Simulation summary

formula  space group  system  functional  result
V₆O₁₁  P1̄  (103) surface plane  r²SCAN+U  energy of adsorption of NH₃ at a metal or metalloid ion site -1.33 eV; H₂O adsorption energy minus NH₃ adsorption energy on a metal/metalloid cation 0.18 eV
Zr₂₀Sb₁₂N₃Te  P3̄1m  -  r2SCAN  volume per atom 20.8 A^3/atom
Ba2Sr2GeTe2  I-4  -  r²SCAN+rVV10  G-modulus 18 GPa; Young's modulus (Y) 45 GPa
AgWS₂I  P2/c  interstitial silver  the study of a defect (r²SCAN+rVV10, against HSE06's band edges)  defect formation enthalpy at mid-gap E_F under the growth conditions most favourable to the defect 0.83 eV; interstitial formation energy at mid-gap (elemental reference) 0.83 eV